First-principles data

With r²SCAN+rVV10, we obtain for RbSeTl [Pnma, no. 62] a calculated band gap of 1.67 eV.

Calculations on Bi₂Ge₄LiMn₆ [Amm2, no. 38] with r2SCAN yield a calculated band gap of 0.00 eV.

With HSE06, we obtain for RbSe₂Y [R3̄m, no. 166] a calculated band gap of 2.78 eV.

Calculations on BeSiSr [P6₃/mmc, no. 194] with HSE06 yield a calculated band gap of 0.00 eV.